{"formula": "PdLaBN", "sg": "P4/nmm", "xc": "r²SCAN", "reflectance (450 nm) [%]": 29, "reflectance (550 nm) [%]": 22, "reflectance (633 nm) [%]": 36, "reflectance (650 nm) [%]": 40}
{"formula": "AlNiSc₂", "sg": "P4/mmm", "xc": "r²SCAN", "interband ε2 (0.5 eV)": 49, "interband ε2 (0.75 eV)": 41, "interband ε2 (1 eV)": 32, "interband ε2 (1.25 eV)": 19, "interband ε2 (1.5 eV)": 15, "interband ε2 (2 eV)": 17}
{"formula": "AlMn", "sg": "I4₁/amd", "xc": "r²SCAN", "states at the Fermi level [per eV per atom]": 0.36}
{"formula": "Os₄Y₅Ge₁₀", "sg": "P4/mbm", "xc": "r²SCAN", "states at the Fermi level per eV per atom of its element (Y 4d)": 0.42, "states at the Fermi level per eV per atom of its element (Os 5d)": 0.97, "states at the Fermi level per eV per atom of its element (Ge 4s)": 0.039, "states at the Fermi level per eV per atom of its element (Ge 4p)": 0.32}
{"formula": "Cu₂CeGe₂", "sg": "I4/mmm", "xc": "r²SCAN", "interband ε2 (0.5 eV)": 41, "interband ε2 (0.75 eV)": 57, "interband ε2 (1 eV)": 35, "interband ε2 (1.25 eV)": 28, "interband ε2 (1.5 eV)": 24, "interband ε2 (2 eV)": 18}
{"formula": "Rb3Pm2HoSe6", "sg": "C2/m", "xc": "r2SCAN+rVV10", "distance to the next valence band [eV]": 0.00}
{"formula": "SrMgPt2Ge2", "sg": "P-3m1", "xc": "r²SCAN", "states at the Fermi level per eV per atom of its element (Sr 4d)": 0.29, "states at the Fermi level per eV per atom of its element (Pt 5d)": 0.26, "states at the Fermi level per eV per atom of its element (Ge 4s)": 0.033, "states at the Fermi level per eV per atom of its element (Ge 4p)": 0.58}
{"formula": "Pt₃Ba₄Ge", "sg": "Pmm2", "xc": "r²SCAN", "absorption of a small sphere in water (400 to 700 nm) [μm²/μm³]": 15, "absorption of a small sphere in water (700 to 1350 nm) [μm²/μm³]": 5.8}
{"formula": "Rb₃AmP₂O₈", "sg": "P3̄m1", "xc": "r²SCAN", "theoretical least direct gap [eV]": 0.80, "theoretical band gap with spin-orbit coupling [eV]": 0.59}
{"formula": "RhCo₅S₈", "sg": "F4̄3m", "xc": "r²SCAN", "energy of formation [eV per atom]": -0.50}
{"formula": "Pt₈La₂Sb", "sg": "Amm2", "xc": "r²SCAN", "absorption of a small sphere in water (400 to 700 nm) [μm²/μm³]": 16, "absorption of a small sphere in water (700 to 1350 nm) [μm²/μm³]": 4.3}
{"formula": "C₇H₂BrF₄NO", "sg": "P1̄", "xc": "r2SCAN+rVV10", "mean Bader basin volume (C) [Å³]": 8.4, "mean Bader basin volume (H) [Å³]": 3.9, "mean Bader basin volume (O) [Å³]": 16.3, "mean Bader basin volume (N) [Å³]": 12.3, "mean Bader basin volume (Br) [Å³]": 32.3, "mean Bader basin volume (F) [Å³]": 14.3}